{"formula": "Sc₃Rh₄Ga", "sg": "R-3m, #166", "xc": "DFT (PBEsol)", "density of states within about 0.4 eV of the Fermi level [states/eV per atom]": 0.328}
{"formula": "NpPd₅Al₂", "sg": "Fmmm, #69", "case": "neutral vacant Pd site (12-fold site), supercell size: 32 atoms", "xc": "MS0", "density of states within about 0.4 eV of the Fermi level [states/eV per atom]": 0.680, "net spin moment of the cell [μB]": 0.036, "largest spin moment on one atom [μB]": 3.166}
{"formula": "Sc₃C₂Sb", "sg": "P6₃/mmc, #194", "xc": "HSE06 hybrid DFT", "remark": "doubtful: the average over energy may be far from the value at the Fermi level itself, and can even change the other way", "density of states within about 0.4 eV of the Fermi level [states/eV per atom]": 0.433}
{"formula": "BaFeCoP₂", "sg": "I-4m2, #119", "case": "neutral Fe-on-Co antisite, supercell size: 25 atoms", "xc": "HSE06 hybrid DFT", "density of states within about 0.4 eV of the Fermi level [states/eV per atom]": 0.250}
{"formula": "Ti₆Ni₇Al₁₆", "sg": "Fm-3m, #225", "xc": "r²SCAN+rVV10", "density of states within about 0.4 eV of the Fermi level [states/eV per atom]": 0.380}
{"formula": "La2ScRh4P3", "sg": "P-4m2", "xc": "HSEsol", "density of states within about 0.4 eV of the Fermi level [states/eV per atom]": 0.356}
{"formula": "BaZn₅", "sg": "Cmcm, #63", "case": "Au at the Zn position (site 2 of 3), on 1 of 20 sublattice sites", "xc": "r²SCAN+D4", "density of states within about 0.4 eV of the Fermi level [states/eV per atom]": 0.395}
{"formula": "Ca₂CuN₂", "sg": "I4/mmm, #139", "case": "Ag at the Cu position, on 1 of 9 sublattice sites", "xc": "optB88-vdW", "density of states within about 0.4 eV of the Fermi level [states/eV per atom]": 0.613}
{"formula": "Mg4ZrNb3N8", "sg": "R-3m", "case": "neutral N vacancy (next to 3 Mg and 3 Nb), 32-atom cell", "xc": "optPBE-vdW", "density of states within about 0.4 eV of the Fermi level [states/eV per atom]": 0.294}
{"formula": "La₃TiPd₁₂", "sg": "P4/mmm, #123", "case": "neutral vacant La site (site 2 of 2), supercell size: 32 atoms", "xc": "r2SCAN meta-GGA", "density of states within about 0.4 eV of the Fermi level [states/eV per atom]": 0.450}
{"formula": "Ru₃Al₂B₂", "sg": "Cmmm, #65", "xc": "r²SCAN+SOC", "density of states within about 0.4 eV of the Fermi level [states/eV per atom]": 0.388}
{"formula": "PdIn", "sg": "Pm-3m, #221", "case": "Mg at the In position, on 1 of 16 sublattice sites", "xc": "r2SCAN meta-GGA", "density of states within about 0.4 eV of the Fermi level [states/eV per atom]": 0.318}
{"formula": "CoCuSn₄", "sg": "P4/mmm, #123", "case": "Mn at the Cu position, on 1 of 4 sublattice sites", "xc": "DFT (PBEsol)", "density of states within about 0.4 eV of the Fermi level [states/eV per atom]": 0.504, "spin polarisation near the Fermi level [%]": -8.34, "largest spin moment on one atom [μB]": 2.558}
{"formula": "La₈Ge₅Bi", "sg": "I-4, #82", "case": "Ga at the Ge position (site 1 of 2), on 1 of 10 sublattice sites", "xc": "r2SCAN meta-GGA", "density of states within about 0.4 eV of the Fermi level [states/eV per atom]": 0.581}
{"formula": "Nb2F5", "sg": "Im-3m", "xc": "HSE06 hybrid DFT", "remark": "doubtful: the average over energy may be far from the value at the Fermi level itself, and can even change the other way", "density of states within about 0.4 eV of the Fermi level [states/eV per atom]": 0.134}
{"formula": "CaAg₂GeSi", "sg": "I4mm, #107", "case": "neutral vacant Si site, supercell size: 25 atoms", "xc": "r²SCAN+SOC", "density of states within about 0.4 eV of the Fermi level [states/eV per atom]": 0.334}
{"formula": "Mg₂PtGaO₆", "sg": "R3, #146", "case": "neutral vacant Mg site (site 1 of 2), supercell size: 40 atoms", "xc": "r²SCAN+D3(BJ)", "remark": "doubtful: the average over energy may be far from the value at the Fermi level itself, and can even change the other way", "density of states within about 0.4 eV of the Fermi level [states/eV per atom]": 0.479}
{"formula": "Mg₁₄CuAl", "sg": "P-6m2, #187", "case": "neutral native Al interstitial, supercell size: 48 atoms", "xc": "DFT-LDA", "density of states within about 0.4 eV of the Fermi level [states/eV per atom]": 0.339}
{"formula": "Pd₃Ni₅Ge₄", "sg": "Pm, #6", "case": "Cu at the Pd position (site 1 of 3), on 1 of 6 sublattice sites", "xc": "r²SCAN+SOC", "density of states within about 0.4 eV of the Fermi level [states/eV per atom]": 0.469}
{"formula": "Sn3Se4", "case": "sheet", "xc": "r2SCAN meta-GGA", "density of states within about 0.4 eV of the Fermi level [states/eV per atom]": 0.421}
{"formula": "Mo2V2Se7Te", "sg": "Cm", "case": "neutral V interstitial, 24-atom cell", "xc": "vdW-DF2", "remark": "doubtful: the cells may differ in a second way, such as a distortion that only some of them made, so their differences needn't come from the stated change", "density of states within about 0.4 eV of the Fermi level [states/eV per atom]": 0.596, "spin polarisation near the Fermi level [%]": 7.34, "net spin moment of the cell [μB]": 2.319, "largest spin moment on one atom [μB]": 2.141}
{"formula": "HfZr2Ti5N8", "sg": "R3m", "case": "O substituting for N (site 6 of 8), 12.5% O", "xc": "DFT (PBEsol)", "density of states within about 0.4 eV of the Fermi level [states/eV per atom]": 0.402}
{"formula": "TiRu₃O₈", "sg": "P2/m, #10", "case": "neutral vacant Ru site (site 1 of 2), supercell size: 48 atoms", "xc": "DFT (PBEsol)", "density of states within about 0.4 eV of the Fermi level [states/eV per atom]": 0.561}
{"formula": "Zr₃Ta₂WC₆", "sg": "P1, #1", "case": "neutral vacant Zr site (site 2 of 3), supercell size: 36 atoms", "xc": "HSE03", "density of states within about 0.4 eV of the Fermi level [states/eV per atom]": 0.214}
{"formula": "La₂Au₄GaSi₃", "sg": "P-4m2, #115", "case": "neutral La-on-Au antisite (site 1 of 3), supercell size: 30 atoms", "xc": "r²SCAN+rVV10+SOC", "density of states within about 0.4 eV of the Fermi level [states/eV per atom]": 0.346}
{"formula": "delta-Sb₂Te", "xc": "HSE06+D3(BJ)", "density of states within about 0.4 eV of the Fermi level [states/eV per atom]": 0.108}
{"formula": "CaIrPtSi₂", "sg": "Cmme, #67", "xc": "DFT (PBEsol)", "density of states within about 0.4 eV of the Fermi level [states/eV per atom]": 0.367}
{"formula": "In₆P₂As₃Sb", "sg": "P3m1, #156", "xc": "BEEF-vdW", "density of states within about 0.4 eV of the Fermi level [states/eV per atom]": 0.476}
{"formula": "Hf₆GaBi₂", "sg": "P-62m, #189", "xc": "OFR2", "density of states within about 0.4 eV of the Fermi level [states/eV per atom]": 0.392}
{"formula": "Pd5Sn7", "sg": "I4mm", "xc": "HSE06 hybrid DFT", "density of states within about 0.4 eV of the Fermi level [states/eV per atom]": 0.296}
{"formula": "AgInBi", "sg": "F-43m, #216", "case": "neutral vacant Bi site, supercell size: 24 atoms", "xc": "r2SCAN meta-GGA", "density of states within about 0.4 eV of the Fermi level [states/eV per atom]": 0.451}
{"formula": "Ta4Mo2RuCo", "sg": "R-3m", "xc": "SOGGA", "density of states within about 0.4 eV of the Fermi level [states/eV per atom]": 0.513, "spin polarisation near the Fermi level [%]": 26.03, "largest spin moment on one atom [μB]": 1.096}